DFT results

When Pd6ZnSi (I4/mmm) is calculated with HSE06 hybrid DFT, the mean density of states in a window of roughly ±0.2 eV centred on E_F is 0.334 states/eV per atom.
When the (101) surface of IrRh4Al5 (P4/mmm) (11.7 Å film) is calculated with DFT-LDA, the mean density of states in a window of roughly ±0.2 eV centred on E_F is 0.417 states/eV per atom.
When the (100) surface of CsCo3O6 (C2/m) (9.4 Å film) is calculated with DFT (PBEsol), the mean density of states in a window of roughly ±0.2 eV centred on E_F is 0.578 states/eV per atom, the spin polarisation near the Fermi level is -37.02 % and the maximum atom-resolved spin moment is 0.655 Bohr magnetons.
We ran TASK on the (110) surface of CoAgAl2 (Fm-3m) (8.5 Å film) and found that its mean density of states in a window of roughly ±0.2 eV centred on E_F is 0.446 states/eV per atom.
When a (110) film of MgIr4 (about 13 Å thick ({210} on the underlying cubic axes)) is calculated with DFT (PBEsol), the mean density of states in a window of roughly ±0.2 eV centred on E_F is 0.838 states/eV per atom.
We ran vdW-DF2 on Y3Ni2AuIn3 (P-62m) and found that its mean density of states in a window of roughly ±0.2 eV centred on E_F is 0.682 states/eV per atom.
We ran DFT-LDA on the (100) surface of NpPd2Ge2 (I4/mmm) (4.1 Å film) and found that its mean density of states in a window of roughly ±0.2 eV centred on E_F is 2.383 states/eV per atom, its spin polarisation near the Fermi level is 73.53 % and its maximum atom-resolved spin moment is 3.672 Bohr magnetons.
We ran BEEF-vdW on the (10-10) surface of Ni2Zn2Ge (P-3m1) (3.4 Å film) and found that its mean density of states in a window of roughly ±0.2 eV centred on E_F is 0.544 states/eV per atom.
When the (10-10) surface of Ag5Cu (P-3m1) (12.3 Å film) is calculated with HSE06 hybrid DFT, the mean density of states in a window of roughly ±0.2 eV centred on E_F is 0.218 states/eV per atom.
We ran r2SCAN meta-GGA on Ti5WRu4 (P4/mmm) and found that its mean density of states in a window of roughly ±0.2 eV centred on E_F is 0.432 states/eV per atom.
We ran DFT (PBEsol) on YScAgZn (F-43m) and found that its mean density of states in a window of roughly ±0.2 eV centred on E_F is 0.975 states/eV per atom, its average Fermi velocity is 3.131 10⁵ m/s, its G_VRH is 31.32 GPa, its Hill-averaged Young's modulus is 82.92 GPa, its elastic constant C11 is 106.7 GPa and its elastic constant C12 is 64.22 GPa.
When the (10-10) surface of Sr2Mg6Sn3 (P-62m) (7.5 Å film) is calculated with r2SCAN+rVV10 (remark: doubtful), the mean density of states in a window of roughly ±0.2 eV centred on E_F is 0.314 states/eV per atom.
When La2AgCu (P4/mmm) is calculated with r2SCAN meta-GGA, the mean density of states in a window of roughly ±0.2 eV centred on E_F is 0.910 states/eV per atom and the average Fermi velocity is 4.151 10⁵ m/s.
We ran MS1 on La4HfAs5 (I4) and found that its mean density of states in a window of roughly ±0.2 eV centred on E_F is 0.234 states/eV per atom.
We ran r2SCAN+rVV10 on the (11-20) surface of Fe2Co2PtNi (P-3m1) (8.1 Å film) and found that its mean density of states in a window of roughly ±0.2 eV centred on E_F is 0.556 states/eV per atom, its spin polarisation near the Fermi level is -55.32 % and its maximum atom-resolved spin moment is 3.245 Bohr magnetons.
We ran vdW-DF-cx on the (10-10) surface of La6IrSn2 (P-62m) (14.7 Å film) and found that its mean density of states in a window of roughly ±0.2 eV centred on E_F is 1.100 states/eV per atom.
We ran DFT (PBEsol) on the (101) surface of BaCo2B2 (I4/mmm) (13.7 Å film) and found that its mean density of states in a window of roughly ±0.2 eV centred on E_F is 0.467 states/eV per atom.
We ran r2SCAN meta-GGA on the (10-10) surface of RhCu5 (R32) (3.8 Å film) and found that its mean density of states in a window of roughly ±0.2 eV centred on E_F is 0.635 states/eV per atom.
When the (11-20) surface of Zr4CN3 (P-3m1) (8.0 Å film) is calculated with r2SCAN+D3(BJ)-ATM, the mean density of states in a window of roughly ±0.2 eV centred on E_F is 0.553 states/eV per atom.
We ran DFT (PBEsol) on the (110) surface of Heusler ErCu2In (6.9 Å film) and found that its mean density of states in a window of roughly ±0.2 eV centred on E_F is 2.233 states/eV per atom, its spin polarisation near the Fermi level is -76.93 % and its maximum atom-resolved spin moment is 2.538 Bohr magnetons.
When a slab cut parallel to the (10-10) plane of Zr3Ir2PdAl3 (about 12 Å thick (on the ordered crystal's own axes), with Ti for the outermost Zr) is calculated with r2SCAN meta-GGA, the mean density of states in a window of roughly ±0.2 eV centred on E_F is 0.588 states/eV per atom.
When the (001) surface of ZrPdIn2 (Cmcm) (13.9 Å film) is calculated with r2SCAN meta-GGA, the mean density of states in a window of roughly ±0.2 eV centred on E_F is 0.552 states/eV per atom.
We ran HSE06 hybrid DFT on the (100) surface of MnFe2Ni (I4/mmm) (5.2 Å film) and found that its mean density of states in a window of roughly ±0.2 eV centred on E_F is 0.206 states/eV per atom, its spin polarisation near the Fermi level is 6.54 % and its maximum atom-resolved spin moment is 4.107 Bohr magnetons.
When the (100) surface of HfCo2B2 (I4/mmm) (6.8 Å film) is calculated with HSE06 hybrid DFT, the mean density of states in a window of roughly ±0.2 eV centred on E_F is 0.323 states/eV per atom.